Task: estimate the HSE06 on r²SCAN+rVV10 geometries result for a polar o-phase (Pca21) Hf0.5Zr0.5O2 (010) film with 2 layers of metal ions and vacuum on both sides (polar axis along c, alternating Hf and Zr planes, 2 H2O adsorbed per 27 Å² surface cell on each side) (remark: not checked against measurements; the bare film is only metastable; sensitive to the arrangement of H).
Answer: IE shift vs. bare film (from bulk Ev, avg. of both faces) -0.24 eV

Task: estimate the one-shot HSE06 on r²SCAN+rVV10 orbitals and geometries result for a polar o-phase (Pca21) HfO2 (011) film with 8 layers of metal ions and vacuum on both sides (polar along c, each face carrying 3 NH in place of 3 O per 37 Å²) (remark: not checked against measurements; the bare film is only metastable; it may have no barrier to the lower form; sensitive to the arrangement of H; only metastable).
Answer: IE shift vs. bare film (from bulk Ev, avg. of both faces) -1.00 eV

Q: What does HSE06 on r²SCAN+rVV10 geometries give for a polar o-phase (Pca21) ZrO2 (101) film with 4 layers of metal ions and vacuum on both sides (c-axis polarization, per 37 Å² cell: 1 extra OH⁻ on the positive side, 1 extra H⁺ on the negative side) (remark: not checked against measurements; the bare film is only metastable; sensitive to the arrangement of H)?
A: The IE shift vs. bare film (from bulk Ev, avg. of both faces) is 0.12 eV.